First-principles data

DFT (PBEsol) run on tetragonal Ir1 Ru1 (P4/mmm) finished: near-Fermi-level density of states (DOS, window half-width ≈ 0.2 eV) = 0.884 states/eV per atom, mean magnitude of the group velocity on the Fermi surface = 6.942 10⁵ m/s
PW91 run on orthorhombic O4 Ta1 V1 (Cmmm), under 15 GPa pressure finished: near-Fermi-level density of states (DOS, window half-width ≈ 0.2 eV) = 0.547 states/eV per atom, spin polarisation of the electronic states near the Fermi level = 91.77 %, largest on-site spin moment = 1.697 μB
DFT (PBEsol) run on tetragonal Cr1 O6 W1 (P4/mmm) finished: near-Fermi-level density of states (DOS, window half-width ≈ 0.2 eV) = 0.429 states/eV per atom
DFT (PBEsol) run on O4 Ti1 V1, 2D sheet, +0.8% equibiaxial in-plane strain finished: near-Fermi-level density of states (DOS, window half-width ≈ 0.2 eV) = 0.571 states/eV per atom, spin polarisation of the electronic states near the Fermi level = 99.87 %, largest on-site spin moment = 0.765 μB, E(ε) − E(0) = 1.689 meV atom⁻¹, average in-plane stress σ2D (+ tensile, − compressive) = 1.422 N/m
WC run on LiRhPtBi (F-43m) (remark: doubtful: the average over energy may be far from the value at the Fermi level itself, and can even change the other way) finished: near-Fermi-level density of states (DOS, window half-width ≈ 0.2 eV) = 0.877 states/eV per atom
DFT (r2SCAN) run on hexagonal WN (tungsten mononitride) (P63mc), input structure: wurtzite (B4) finished: near-Fermi-level density of states (DOS, window half-width ≈ 0.2 eV) = 0.645 states/eV per atom, mean magnitude of the group velocity on the Fermi surface = 4.123 10⁵ m/s
DFT (PBE) run on orthorhombic Nb1 P2 Ta1 (Pmm2), uniaxial strain ∥ [010]: +0.8% finished: near-Fermi-level density of states (DOS, window half-width ≈ 0.2 eV) = 0.177 states/eV per atom, E(ε) − E(0) = 0.958 meV atom⁻¹, applied uniaxial stress (σ > 0 for tension) = 2.334 GPa
r2SCAN+rVV10 run on trigonal Mo1 S1 Se3 Ta1 (P3m1) finished: near-Fermi-level density of states (DOS, window half-width ≈ 0.2 eV) = 0.415 states/eV per atom